{"formula": "SiF2N(CH3)2* → SiFN(CH3)2* + F* on the Si-terminated Mo3Si(110) surface", "xc": "optB88-vdW//rev-vdW-DF2", "remark": "not checked against measurements", "energy change of the surface reaction, each species adsorbed on its own [eV]": 0.47}
{"formula": "reaction Ru(PhEt)(chd)* → Ru(PhEt)* + chd* on Ru(0001)", "case": "PhEt: ethylbenzene, chd: 1,3-cyclohexadiene", "xc": "RPBE//rev-vdW-DF2", "remark": "this method puts whole depositions too far uphill", "energy change of the surface reaction, each species adsorbed on its own [eV]": -1.86}
{"formula": "clean (110) facet of Mo", "case": "reaction [C4H9S]* + HfCl4 → Cl* + [C4H9S]HfCl3* at a full inhibitor layer of butanethiol (bound by BuSH → C4H9S* + ½ H2; 5.9 per nm²), less one molecule per cell,, 1.54 nm² of surface per supercell", "xc": "r2SCAN+rVV10", "remark": "not checked against measurements", "ΔE_r for forming the adsorbed products from the non-interacting reactants [eV]": -1.22}
{"formula": "CHC(a) → CH(a) + C(a) on the cobalt (0001) surface", "xc": "r2SCAN+rVV10//rev-vdW-DF2", "remark": "not checked against measurements", "energy change of the surface reaction, each species adsorbed on its own [eV]": 1.23}
{"formula": "the reaction SiF* → F* + Si* on Si-terminated C54-TiSi2(111)", "xc": "rev-vdW-DF2", "remark": "not checked against measurements; the surface itself rearranges", "energy change of the surface reaction, each species adsorbed on its own [eV]": 0.11}
{"formula": "amorphous Si3N4 with 4.3 NH2 and 4.3 NH per nm²", "case": "reaction N-H* + MoO2Cl2 → N-MoO2Cl* + HCl at a full inhibitor layer of butyltrihydroxysilane (bound by Si(nBu)(OH)3 + NH2* → SiC4H11O3* + NH3; 3.4 per nm²), 1.16 nm² cell", "xc": "rev-vdW-DF2//r2SCAN+rVV10", "remark": "not checked against measurements; its edge-sharing tetrahedra may be unusually reactive; one patch of a glass that a learned potential made; other bonds change too; the separated products may be too high; the slab has a lower form", "ΔE, separated reactants → separated products [eV]": 1.65}
{"formula": "bare rutile TiO2(110)", "case": "etch step *OH + *OH → *O + H2O(g) (H2O forming from OH and a neighbouring OH; once the site has reacted with 2 HF), 1.15 nm² cell", "xc": "HSE06-D3(BJ)//r2SCAN+rVV10", "remark": "not checked against measurements; other bonds change too; sensitive to the slab's thickness; the initial surface may have a lower form", "ΔE to separated products, best site found [eV]": 1.20}
{"formula": "bare TiN(100)", "case": "reaction MeSO3H → CH3SO2* + HO* (MeSO3H = methanesulfonic acid), 1.16 nm² cell", "xc": "optB88-vdW//r2SCAN+rVV10", "remark": "not checked against measurements", "ΔE_r for forming the adsorbed products from the non-interacting reactants [eV]": -4.04}
{"formula": "CH3CH2C* → CH3CHC* + H* on the Si-terminated NiSi2(111) surface", "xc": "RPBE//rev-vdW-DF2", "remark": "not checked against measurements", "energy change of the surface reaction, each species adsorbed on its own [eV]": 0.01}
{"formula": "the reaction AlH3(N(CH3)3)* → AlH2(N(CH3)3)* + H* on Al-terminated RuAl(100)", "xc": "optB88-vdW//rev-vdW-DF2", "remark": "this method puts whole depositions too far uphill", "energy change of the surface reaction, each species adsorbed on its own [eV]": 0.63}
{"formula": "Pt(111) + 3.7 F nm⁻² (terrace)", "case": "etch step *PtF2 + *F → PtF3(g) (the Pt is an adatom, and takes F from the terrace), periodic surface cell, 1.07 nm² in area", "xc": "rev-vdW-DF2//r2SCAN+rVV10", "remark": "not checked against measurements; its electronic state is in doubt; the open-shell product is less sure", "ΔE to the separated products [eV]": 2.84, "ΔE_des of the gaseous product [eV]": 3.14}
{"formula": "CH3CH2CH2CH2(a) → CH3CH2CH2CH(a) + H(a) on the Si-terminated (112) face of the tetragonal polymorph of WSi2", "xc": "r2SCAN+rVV10//rev-vdW-DF2", "remark": "not checked against measurements", "energy change of the surface reaction, each species adsorbed on its own [eV]": 0.36}
{"formula": "the reaction CH2CNCH2* → CH2CN* + CH2* on Cu(111)", "xc": "optB88-vdW//rev-vdW-DF2", "remark": "not checked against measurements", "energy change of the surface reaction, each species adsorbed on its own [eV]": 0.67}
{"formula": "elementary step SiH2Cl* + * → SiH2* + Cl* on Rh(211)", "xc": "optB88-vdW//rev-vdW-DF2", "remark": "not checked against measurements; a bond is so stretched that an adsorbate may be little more than its pieces", "energy change of the surface reaction, each species adsorbed on its own [eV]": -0.62}
{"formula": "the reaction N2H4* → 2 NH2* on Mo/N-terminated β-Mo2N(001)", "xc": "r2SCAN+rVV10//rev-vdW-DF2", "remark": "not checked against measurements", "energy change of the surface reaction, each species adsorbed on its own [eV]": -2.37}
{"formula": "elementary step CCN* → C2* + N* on the Si-terminated (011) surface of MnP-type RhSi (axes b < a < c)", "xc": "optB88-vdW//rev-vdW-DF2", "remark": "not checked against measurements", "energy change of the surface reaction, each species adsorbed on its own [eV]": 1.30}
{"formula": "the reaction CH3NCH* → CH3N* + CH* on Si-terminated CoSi2(111)", "xc": "RPBE//rev-vdW-DF2", "remark": "not checked against measurements", "energy change of the surface reaction, each species adsorbed on its own [eV]": 1.26}
{"formula": "fragmentation of Ir(111)-bound SiHOC(CF3)(CHC(CF3)(O)) into SiH and hexafluoroacetylacetonate (hfac) adsorbates", "case": "hfac: hexafluoroacetylacetonate", "xc": "RPBE//rev-vdW-DF2", "remark": "not checked against measurements", "energy change of the surface reaction, each species adsorbed on its own [eV]": 0.17}
{"formula": "Cl transfer from ScCp2Cl* to AlH3* to form ScCp2* and AlH3Cl* on Al/Sc-terminated Al3Sc(111)", "xc": "optB88-vdW//rev-vdW-DF2", "remark": "this method puts whole depositions too far uphill", "energy change of the surface reaction, each species adsorbed on its own [eV]": 0.45}
{"formula": "reaction cyclo[CH(SiCl2)CHCHCHCH]* → (Cp)* + SiCl2* on Sc/Si-terminated ScSi(010) (axes c < a < b)", "xc": "RPBE//rev-vdW-DF2", "remark": "not checked against measurements; the program warned about an electronic state", "energy change of the surface reaction, each species adsorbed on its own [eV]": -1.17}
{"formula": "Ge(001)-(2×1):H at an in-plane strain of +1.5%", "case": "reaction H* + H* → H2(g) (recombinative desorption) with one atom from each of two neighbouring top atoms that aren't dimerised (GeH-H and GeH-H), slab model with a 2.64 nm² lateral cell", "xc": "RPBE//r2SCAN+rVV10", "remark": "not checked against measurements", "reaction energy including product desorption [eV]": -0.27, "reaction energy to the adsorbed products, before desorption [eV]": -0.28, "energy of desorption of the gaseous product [eV]": 0.01}
{"formula": "α-cristobalite SiO2(101), θ(F) = 4.9 nm⁻²", "case": "etch step (*O)3SiF + CF3(g) → (*O)2SiF• + *OCF3 (CF3• breaking the Si-O back bond, from the O side), periodic surface cell, 1.63 nm² in area", "xc": "rev-vdW-DF2//r2SCAN+rVV10", "remark": "not checked against measurements; other bonds change too", "energy change from the separated reactants to the product [eV]": 0.74}
{"formula": "the reaction HCl* → Cl* + H* on Si-terminated tetragonal MoSi2(112) precovered with 3.2 CH per nm²", "case": "1.24 nm² cell", "xc": "RPBE//rev-vdW-DF2", "remark": "not checked against measurements", "energy change of the surface reaction, each species adsorbed on its own [eV]": -2.06}
{"formula": "clean (110) facet of W", "case": "reaction [C5H7O2]* + AlMe2(OiPr) → Me* + [C5H7O2]AlMe(OiPr)* (AlMe2(OiPr) = isopropoxodimethylaluminium) at a full inhibitor layer of acetylacetone (enol) (bound by Hacac → C5H7O2* + ½ H2; 2.7 per nm²), 1.48 nm² of surface per supercell", "xc": "optB88-vdW//r2SCAN+rVV10", "remark": "not checked against measurements", "ΔE_r for forming the adsorbed products from the non-interacting reactants [eV]": -0.41}